According to r2SCAN meta-GGA, hexagonal CaPtCu4 in P-6m2, #187 has a cell volume per atom of 15.4 Å³/atom. At the SevenNet-0+D3(BJ) (machine-learned potential) level, monoclinic LaPbO2Cl in P21/m, #11 shows an incompressibility of 39 GPa. According to GGA-PBEsol, In2GaAl2P5 in I-4m2 has a hole effective mass (harmonic mean over directions) of 0.243 m0, a polycrystalline shear modulus in the Voigt-Reuss-Hill approximation of 40.31 GPa, a Young's modulus (Voigt–Reuss–Hill average) of 103.1 GPa, a C11 of 140.1 GPa and a C12 of 34.17 GPa. At the BEEF-vdW level, cubic Zr3SnH in Pm-3m, #221 shows a heat of formation of -0.41 eV atom⁻¹. According to vdW-DF2, Na2AuF in R-3m (remark: doubtful: it relaxed to a cell whose proportions differ from the given one's by over 8%) has a cell volume per atom of 18.4 Å³/atom. At the r2SCAN+rVV10 level, rhombohedral Ni3Se5O in R3, #146 shows a cell volume per atom of 16.8 Å³/atom. According to PET-OMAD-S (machine-learned potential), ZrGe2 in Fddd (remark: without LO-TO splitting) has an ω_max(Γ) of 258 cm-1. According to MS0, tetragonal Nb3IrRu2 in P4/mmm, #123 has a cell volume per atom of 15.7 Å³/atom. At the GGA-PBEsol level, HfMo5 in P4/mmm shows a frequency of the lowest Γ-point optical mode (negative values denote imaginary frequencies) of 84.40 cm-1. According to HSE12+SOC, hexagonal TiNbCAs in P63mc, #186 has a cell volume per atom of 13.5 Å³/atom. At the r2SCAN meta-GGA level, tetragonal Sc2Zr2FeRuCo2 in I4mm, #107 (under biaxial strain of +2.4% in the (001) plane, other dimensions fixed) shows an average nearest-neighbor distance ⟨d_NN⟩ of 2.766 angstrom, a shortest Sc–X distance (X in the first shell) of 2.797 angstrom and a maximum first-shell Sc–neighbour separation r_max of 3.252 angstrom. According to PBEsol+SOC, tetragonal DyIrSi3 in I4mm, #107 (ε = +2% along [100], all other strain components zero) has a net magnetic moment μ of 0.90 μ_B/atom.